Computed values

one Ir atom on free-standing monolayer GaS with one S vacancy in the upper face, where it lands from above, in a periodic sheet of 63 atoms | r2SCAN+rVV10 | highest filled level relative to the vacuum (on the atom's side): -6.38 eV | lowest empty level relative to the vacuum (on the atom's side): -5.58 eV
bulk SiGe (F-43m) in which 3.12% of the silicon sites are occupied by bismuth (impurity density 7.3×10²⁰ cm⁻³), ordered alloy, periodic array of neutral dopants, at the undoped r2SCAN lattice | r2SCAN meta-GGA (remark: not checked against measurements) | mean linear lattice strain if the cell were freed: 0.386 % | linear lattice strain per dopant density: 5.27 Å³ | calculated change in the band gap from the dopants' lattice strain alone: 0.018 eV
reaction Al(CH3CH(CH2)CH3)2I* → Al(CH3CH(CH2)CH3)I* + CH3CH(CH2)CH3* on Al-terminated θ-CuAl2(001) | RPBE//rev-vdW-DF2 (remark: an earlier saddle may be higher; no saddle was found on the path) | energy of the proposed path's top above the adsorbed reactant: 0.21 eV | energy of the proposed path's top relative to the gas-phase reactant: -0.03 eV
I/TiSi(210) (atomic adlayer, Si-terminated substrate, b < c < a), 0.97 nm² cell | rev-vdW-DF2 | work function (1.0 per nm²): 4.72 eV | mean Bader charge per adsorbate (1.0 per nm²): -0.48 e | work function (3.1 per nm²): 4.78 eV | mean Bader charge per adsorbate (3.1 per nm²): -0.45 e | work function (4.1 per nm²): 4.76 eV | mean Bader charge per adsorbate (4.1 per nm²): -0.45 e
Ru(dmbd)(CO) adsorbed on Ru(0001), dmbd: 2,3-dimethylbutadiene | r2SCAN+rVV10//rev-vdW-DF2 (remark: the same calculation in rev-vdW-DF2 missed its lab check) | formation energy (against Ru(s), CH4(g), H2O(g) and H2(g)): 5.99 eV
GaEt3 adsorbed on hydroxylated monoclinic ZrO2(-111), with 4.5 bridging OH per nm², coverage 0.75 per nm², intact | RPBE-D3//r2SCAN+rVV10 (remark: not checked against measurements; a bond of the surface opens) | adsorption energy (negative if bound): -1.31 eV
alpha-quartz SiO2 (P3221), Ge on Si's site next to N on O's site, charge +1, spin 1, about C1 symmetry, nucleus: O with 2 Si at 1.58 to 1.64 Å, 2.67 Å from the atom with the most spin | r2SCAN on HSE06 geometries (remark: in a test radical the isotropic part was over 25% off the all-electron value) | isotropic ¹⁷O hyperfine coupling a: -1.10 MHz | axial ¹⁷O hyperfine coupling b (A∥ = a + 2b): -3.16 MHz
a-Si3N4 with 4.3 NH2/nm² and 4.3 NH/nm², reaction Ru(tmm)(CO)3 → Ru(tmm)(CO)2* + CO (Ru(tmm)(CO)3 = tricarbonyl(trimethylenemethane)ruthenium) at a full inhibitor layer of 2,2,6,6-tetramethyl-3,5-heptanedione (enol) (bound by Hthd + NH2* → C11H19O2* + NH3; 1.7 per nm²), 1.16 nm² cell, gas at 10 Pa | transition-state theory on HSE06-D3(BJ)//r2SCAN+rVV10 (remark: not checked against measurements; from a constrained structure, not a true saddle; its edge-sharing tetrahedra may be unusually reactive; one patch of a glass that a learned potential made; the final products' energy is unknown; the slab has a lower form; with estimated vibrations) | log10 of the net rate per site in s⁻¹, ignoring competing reactions (150 °C): -57.7 | log10 of the net rate per site in s⁻¹, ignoring competing reactions (250 °C): -46.7 | log10 of the net rate per site in s⁻¹, ignoring competing reactions (350 °C): -39.2
polar orthorhombic HfO2 (space group 29) with cation-site Gd at 6.25% and compensating O vacancies on 1.56% of the O sublattice, (001) film at 0% biaxial strain, one quasi-random Hf30Gd2O63 cell | DFT (PBEsol) (remark: not checked against measurements) | lattice constant a: 5.247 Å | lattice constant b: 5.036 Å | lattice constant c: 5.075 Å
orthorhombic Hf0.5Zr0.5O2(100) on amorphous SiO2, Hf atom (bonded to 7 O at 2.04 to 2.29 Å; 2.5 Å from the defect's centre; 1.4 Å into the orthorhombic Hf0.5Zr0.5O2 from the interface) at an O vacancy (charge +2; 0.7 Å into the amorphous SiO2 from the interface) in a stack | r2SCAN ΔSCF on HSE06 geometries (remark: atoms' shifts narrowly missed their lab check; one small model of the interface; the alloy is an ordered stand-in; atoms move off their sites; the frozen core made Hf's shifts 21% too large in test molecules) | core-level Hf 4f binding-energy shift (relative to the mean line inside the orthorhombic Hf0.5Zr0.5O2 without the defect): 0.69 eV
CH3C(CH3)NCHC* → CH3C(CH2)NCHC* + H* on the Si-terminated NiSi2(111) surface | RPBE//rev-vdW-DF2 | activation barrier from the adsorbed reactant: 0.71 eV
otherwise Cl-covered Si(001)-2×1, reaction Si(SiH3)4(g) → Si(SiH3)3* + SiH3* (dissociative adsorption) at the two atoms of one dimer (bare Si and bare Si), 2.36 nm² cell | transition-state theory on HSE06-D3(BJ)//r2SCAN+rVV10 (remark: r2SCAN+rVV10 missed its lab check on barriers) | log10 of the rate constant of crossing the barrier in s⁻¹ (from the adsorbed state, 400 °C): 4.9 | log10 of the rate constant of crossing the barrier in s⁻¹ (from the adsorbed state, 600 °C): 6.8 | log10 of the rate constant of crossing the barrier in s⁻¹ (from the adsorbed state, 800 °C): 8.1 | log10 of the rate constant of crossing the barrier in s⁻¹ (from the adsorbed state, 1000 °C): 8.9
hexagonal ZrB2 (P6/mmm, No. 191), H diffusing interstitially, no tunneling, in the fastest direction, within the (001) plane | PBEsol + harmonic transition-state theory on rescaled r2SCAN geometries and vibrations (remark: not checked against measurements) | log10 of the diffusivity in m²/s (100 °C): -13.2 | log10 of the diffusivity in m²/s (400 °C): -10.2 | log10 of the diffusivity in m²/s (800 °C): -8.8 | activation energy of diffusion (Arrhenius slope at 400 °C): 0.50 eV | log10 of the diffusion prefactor D0 in m²/s (400 °C): -6.5
amorphous In-Zn oxide (In:Zn = 1:1), O atom (bonded to 1 In and 3 Zn; 2.85 Å from the defect) at an O vacancy (charge 0; the missing O was bonded to 2 In and 2 Zn; nearest metals Zn at 1.6 Å, In at 2.0 Å, Zn at 2.1 Å, In at 2.3 Å and Zn at 3.4 Å) | r2SCAN meta-GGA (remark: not checked against measurements; a learned potential made the glass; it may ionize in a larger cell; with the core hole its sign may differ) | initial-state O 1s binding-energy shift (relative to its element's mean in the defect-free film): 0.63 eV | initial-state O 1s binding-energy shift (relative to the same atom without the defect): 0.24 eV
5-layer stack of WS2 in AbA BaB CbC BcB CbC stacking, sites lettered from the bottom, anions in capitals | r2SCAN+rVV10 (remark: not checked against measurements) | valence band maximum relative to the vacuum above (at Γ): -5.306 eV | share of the valence band maximum on layer 1 from the bottom: 10 % | share of the valence band maximum on layer 2 from the bottom: 36 % | share of the valence band maximum on layer 3 from the bottom: 34 % | share of the valence band maximum on layer 4 from the bottom: 16 % | share of the valence band maximum on layer 5 from the bottom: 3 %
amorphous InGaZnO4 (cooled at 270 K/ps), Zn atom (bonded to 6 O; 2.37 Å from the defect) at interstitial H (charge +1; as a hydroxyl; nearest metals Zn at 2.4 Å, Zn at 2.5 Å, Ga at 2.6 Å, In at 2.8 Å and Zn at 2.8 Å) | r2SCAN meta-GGA (remark: such values missed their lab check; a learned potential made the glass; includes a lasting rearrangement of the glass) | quadrupole coupling C_Q of ⁶⁷Zn: -15.7 MHz | field-gradient asymmetry η: 0.03
gaseous [Mo(NMe2)4]2 | ωB97M-V//PBE0-D3(BJ) | ground-state spin multiplicity: 1
MoC (P-6m2), dissolved Al, rich limits set by the pure elements or spontaneous vacancies, ignoring other compounds | r2SCAN meta-GGA (remark: this method missed its lab check) | equilibrium activation energy of diffusion by Mo vacancies, from its most stable site (Mo-rich): 8.04 eV | equilibrium activation energy of diffusion by Mo vacancies, from its most stable site (C-rich): 7.62 eV
B- and P-doped silica glass with B:P:Si = 3:2:14 (simulated as Si28B6P4O75), reaction P-O + H2O → P-OH + H-O of one molecule with one P-O bond, at one 1.57 Å bond picked for a low transition state, with the attacked P bonded to 4 O, and the leaving O to 1 P and 1 Si at an angle of 128° to the bond | r2SCAN+rVV10 (remark: not checked against measurements; the glass is a bond-switching model) | energy of the molecule beside the bond before it reacts (relative to the free gas and the empty glass): -0.55 eV
neutral Si atom interacting with a neutral Cu atom in vacuum, lowest electronic state found, relative to the separate atoms | scalar-relativistic CCSD(T) (remark: not checked against measurements) | interaction energy (1.1 Å apart): 33.45 eV | interaction energy (1.2 Å apart): 20.93 eV | interaction energy (1.3 Å apart): 12.98 eV | interaction energy (1.4 Å apart): 7.767 eV | interaction energy (1.5 Å apart): 4.116 eV | interaction energy (1.6 Å apart): 1.641 eV
the gas-phase silylation GaF3 + SiH2Cl2 → Ga(SiHCl2)F2 + HF | PW6B95-D3(BJ)//ωB97X-D3(BJ) (remark: not checked against measurements) | activation enthalpy at 298 K (from separated reactants, singlet path): 130.6 kJ/mol
wurtzite CdSe, interstitial N (N_i) | HSE06 hybrid DFT (remark: a lower state may be missing; spin-orbit coupling matters here, and is left out; a charge may not be stable; this method missed its lab check) | transition level above valence band (0/-1): 1.56 eV | transition level below conduction band (0/-1): 0.02 eV
gas-phase reaction CH3CH(CH3)NC(CH3)NC(CH3)CH3 → CH3CHNC(CH3)NC(CH3)CH3 + CH3 | RPBE//PBE0-D3(BJ) (remark: not checked against measurements) | reaction enthalpy at 298 K: 249.0 kJ/mol
an As dangling bond (backed by one As, one Ga and one In) near the interface of Al2O3 on As-terminated In0.5Ga0.5As(001), 1.3 Å into the In0.5Ga0.5As from interface 1, the upper As-terminated (001) face of In0.5Ga0.5As against Al2O3, total charge 0, reaction: As• + H2O → As-OH + H | LC-ωPBE + transition-state theory with a kT/h prefactor (remark: one path at one site in one model; the released atom ends up bonded, not free; an end point may not be fully relaxed; may include a change elsewhere in the stack; more than one step, with one saddle converged; not checked against measurements) | log10 of the zero-point-corrected reverse rate per second (at 125 °C): -2.9 | log10 of the zero-point-corrected reverse rate per second (at 400 °C): 3.8